Computed values

At the r2SCAN meta-GGA level, Ac1 Cu1 Ga6 [P4/mmm] shows an imaginary part of the interband dielectric function at 0.5 eV of 130, an imaginary part of the interband dielectric function at 0.75 eV of 58, an imaginary part of the interband dielectric function at 1 eV of 37, an imaginary part of the interband dielectric function at 1.25 eV of 30, an imaginary part of the interband dielectric function at 1.5 eV of 25 and an imaginary part of the interband dielectric function at 2 eV of 24. According to r2SCAN meta-GGA, Si2 Te2 Zr5 [Cmce] has an imaginary part of the interband dielectric function at 3 eV of 12 and an imaginary part of the interband dielectric function at 5 eV of 9.9. According to r2SCAN meta-GGA, AuZn4 [I4/m] has an imaginary part of the interband dielectric function at 3 eV of 7.7 and an imaginary part of the interband dielectric function at 5 eV of 3.0. At the r2SCAN meta-GGA level, Ge1 Pt9 Sc2 [P4/mmm] shows an imaginary part of the interband dielectric function at 3 eV of 23 and an imaginary part of the interband dielectric function at 5 eV of 9.3. At the r2SCAN meta-GGA level, HfFeCo [Imma] shows an imaginary part of the interband dielectric function at 0.5 eV of 49, an imaginary part of the interband dielectric function at 0.75 eV of 43, an imaginary part of the interband dielectric function at 1 eV of 33, an imaginary part of the interband dielectric function at 1.25 eV of 33, an imaginary part of the interband dielectric function at 1.5 eV of 37 and an imaginary part of the interband dielectric function at 2 eV of 29. According to r2SCAN meta-GGA, Fe2 Hf3 Rh1 [P4/mmm] has an imaginary part of the interband dielectric function at 3 eV of 16 and an imaginary part of the interband dielectric function at 5 eV of 12. At the r²SCAN+rVV10 level, Ba2 Mg1 Pd3 Sb4 [P-4m2] shows an imaginary part of the interband dielectric function at 0.5 eV of 63, an imaginary part of the interband dielectric function at 0.75 eV of 31, an imaginary part of the interband dielectric function at 1 eV of 22, an imaginary part of the interband dielectric function at 1.25 eV of 13, an imaginary part of the interband dielectric function at 1.5 eV of 7.7 and an imaginary part of the interband dielectric function at 2 eV of 5.6. At the r2SCAN meta-GGA level, Mn2Fe4Ga2C [P4/mmm] shows an imaginary part of the interband dielectric function at 3 eV of 12 and an imaginary part of the interband dielectric function at 5 eV of 9.4. According to r2SCAN meta-GGA, Hf2 Ir1 Ta2 [I4/mmm] has an imaginary part of the interband dielectric function at 3 eV of 16 and an imaginary part of the interband dielectric function at 5 eV of 12. At the r2SCAN meta-GGA level, Sc2PdPt3Si4 [P-4m2] shows an imaginary part of the interband dielectric function at 3 eV of 14 and an imaginary part of the interband dielectric function at 5 eV of 6.7. According to r2SCAN meta-GGA, Hf2 Se1 Zr1 [Cmcm] has an imaginary part of the interband dielectric function at 0.5 eV of 53, an imaginary part of the interband dielectric function at 0.75 eV of 41, an imaginary part of the interband dielectric function at 1 eV of 36, an imaginary part of the interband dielectric function at 1.25 eV of 32, an imaginary part of the interband dielectric function at 1.5 eV of 29 and an imaginary part of the interband dielectric function at 2 eV of 24. At the r2SCAN meta-GGA level, Sc4CoCu2Al [R-3m] shows an imaginary part of the interband dielectric function at 3 eV of 11 and an imaginary part of the interband dielectric function at 5 eV of 8.4. According to r2SCAN meta-GGA, Hf4 N8 Sc3 Ta1 [R-3m] has an imaginary part of the interband dielectric function at 0.5 eV of 66, an imaginary part of the interband dielectric function at 0.75 eV of 72, an imaginary part of the interband dielectric function at 1 eV of 19, an imaginary part of the interband dielectric function at 1.25 eV of 8.0, an imaginary part of the interband dielectric function at 1.5 eV of 4.1 and an imaginary part of the interband dielectric function at 2 eV of 1.4. At the r2SCAN meta-GGA level, W3Ru3Pt2 [Pmmm] shows an imaginary part of the interband dielectric function at 3 eV of 26 and an imaginary part of the interband dielectric function at 5 eV of 12. According to r2SCAN meta-GGA, Ag1 Ca2 Pd4 Sb3 [P-4m2] has an imaginary part of the interband dielectric function at 0.5 eV of 56, an imaginary part of the interband dielectric function at 0.75 eV of 29, an imaginary part of the interband dielectric function at 1 eV of 22, an imaginary part of the interband dielectric function at 1.25 eV of 18, an imaginary part of the interband dielectric function at 1.5 eV of 16 and an imaginary part of the interband dielectric function at 2 eV of 8.8. According to r2SCAN meta-GGA, Ta3Pd7Au2 [I4/mmm] has an imaginary part of the interband dielectric function at 0.5 eV of 24, an imaginary part of the interband dielectric function at 0.75 eV of 19, an imaginary part of the interband dielectric function at 1 eV of 16, an imaginary part of the interband dielectric function at 1.25 eV of 17, an imaginary part of the interband dielectric function at 1.5 eV of 18 and an imaginary part of the interband dielectric function at 2 eV of 25. At the r2SCAN meta-GGA level, Nb2 Ni1 Si2 [Immm] shows an imaginary part of the interband dielectric function at 3 eV of 16 and an imaginary part of the interband dielectric function at 5 eV of 9.7. At the r2SCAN meta-GGA level, Mn1 Pt1 Zn2 [I4/mmm] shows an imaginary part of the interband dielectric function at 0.5 eV of 35, an imaginary part of the interband dielectric function at 0.75 eV of 24, an imaginary part of the interband dielectric function at 1 eV of 18, an imaginary part of the interband dielectric function at 1.25 eV of 23, an imaginary part of the interband dielectric function at 1.5 eV of 29 and an imaginary part of the interband dielectric function at 2 eV of 27. At the r2SCAN meta-GGA level, Hg3 Li2 Mg1 [P4/mmm] shows an imaginary part of the interband dielectric function at 0.5 eV of 50, an imaginary part of the interband dielectric function at 0.75 eV of 30, an imaginary part of the interband dielectric function at 1 eV of 35, an imaginary part of the interband dielectric function at 1.25 eV of 25, an imaginary part of the interband dielectric function at 1.5 eV of 20 and an imaginary part of the interband dielectric function at 2 eV of 14. According to r2SCAN meta-GGA, Cu1 Hf1 Ti1 [P4/mmm] has an imaginary part of the interband dielectric function at 0.5 eV of 62, an imaginary part of the interband dielectric function at 0.75 eV of 45, an imaginary part of the interband dielectric function at 1 eV of 38, an imaginary part of the interband dielectric function at 1.25 eV of 34, an imaginary part of the interband dielectric function at 1.5 eV of 26 and an imaginary part of the interband dielectric function at 2 eV of 29. According to r2SCAN meta-GGA, Ge1 Mn2 Ru1 [F-43m] has an imaginary part of the interband dielectric function at 0.5 eV of 53, an imaginary part of the interband dielectric function at 0.75 eV of 45, an imaginary part of the interband dielectric function at 1 eV of 32, an imaginary part of the interband dielectric function at 1.25 eV of 29, an imaginary part of the interband dielectric function at 1.5 eV of 22 and an imaginary part of the interband dielectric function at 2 eV of 25. According to r2SCAN meta-GGA, Pd1 Rh4 Ru1 [P4/mmm] has an imaginary part of the interband dielectric function at 0.5 eV of 235, an imaginary part of the interband dielectric function at 0.75 eV of 115, an imaginary part of the interband dielectric function at 1 eV of 73, an imaginary part of the interband dielectric function at 1.25 eV of 57, an imaginary part of the interband dielectric function at 1.5 eV of 42 and an imaginary part of the interband dielectric function at 2 eV of 28. At the r2SCAN meta-GGA level, Pd4Ag4Au5 [I4/m] shows an imaginary part of the interband dielectric function at 0.5 eV of 101, an imaginary part of the interband dielectric function at 0.75 eV of 40, an imaginary part of the interband dielectric function at 1 eV of 28, an imaginary part of the interband dielectric function at 1.25 eV of 22, an imaginary part of the interband dielectric function at 1.5 eV of 19 and an imaginary part of the interband dielectric function at 2 eV of 14. According to r2SCAN meta-GGA, ZnZr4S8 [R-3m] has an imaginary part of the interband dielectric function at 3 eV of 6.7 and an imaginary part of the interband dielectric function at 5 eV of 6.4.